DFT results

(010)-oriented orthorhombic Mo2W surface (space group Fmmm), t_film = 6.7 Å / MACE-MPA-0 (machine-learned potential) / surface energy σ: 2.96 J/m2
(11-20)-oriented hexagonal MoN2Ti surface (space group P-6m2), t_film = 8.5 Å / PBEsol / surface energy σ: 2.91 J/m2
(110)-oriented chalcopyrite magnesium silicon diphosphide surface, t_film = 4.1 Å / r²SCAN / surface energy σ: 0.76 J/m2
Cd3S2Se (space group Imm2), (010) surface, 12.6 Å film / LDA (remark: doubtful: it includes the strain energy of another functional's geometry) / surface energy σ: 0.50 J/m2